First-principles data

Task: estimate the HSE06@PBE result for Na3Cl2Br [I4/mmm] (+1% (110) biaxial strain).
Answer: theoretical energy gap 5.8 eV

Task: estimate the r²SCAN result for FePdSi4 [R-3m].
Answer: cell parameter a 3.749 Å, lattice parameter c 20.94 Å, D_calc 5.367 g/cc, average nearest-neighbor distance 2.303 Å, minimum first-shell distance around Si 2.224 Å and longest Si bond length in the first coordination shell 2.731 Å

Q: What does r2SCAN+rVV10 give for HfZrTi2S8 [C222] (remark: doubtful: the gap is so narrow that the bands may be crossed or inverted)?
A: The theoretical minimum vertical band gap is 0.020 eV.

Task: estimate the r2SCAN+D3(BJ) result for SnPtS4 [P2/m].
Answer: hole effective mass (harmonic mean over directions) 0.857 m0